Simulation summary

| Compound | System | Functional | Remark | IIR per cell (in-plane, x + y) [km/mol] |
|---|---|---|---|---|
| (2×1)-reconstructed Si(100) surface with each dimer capped by one NH2 and one H and all NH2 on the same side of the row | band of the torsion of CH3 bonded to C (mixed with the motion of the slab's own bonds; one mode per cell) at the reacting site after the step N-H* + Hf(NEtMe)4 → N-Hf(NEtMe)3* + HNEtMe, 1.2 nm² cell | DFT (PBEsol) | not checked against measurements; the product may have lower forms; less sure, as it couples to atoms that were held; rough, from few k-points | 9.8 |